At the r2SCAN molecular dynamics level, the recoil ejection of CuO from the surface of O-modified Cu(111) (9.1 O nm⁻² added to the bare surface) (kick along the outward normal to the group CuO as a whole with ligands that it shared with its neighbours, which has 6 Cu-Cu, 1 Cu-O and 2 O-Cu bonds to the surface and whose Cu lies 0.75 Å below the highest atom, 0.66 nm² cell at 0 K, one trajectory after a recoil of 11.09 eV) (remark: may be off, as the trajectory didn't conserve energy well) shows a surface-normal KE of CuO at 106.34 fs of 1.77 eV and a surface-normal KE of CuO at 128.87 fs of 1.61 eV.